{"compound": "RhCo8Se8", "space_group": "Fm-3m", "method": "r2SCAN meta-GGA", "formation energy [eV per atom]": -0.24}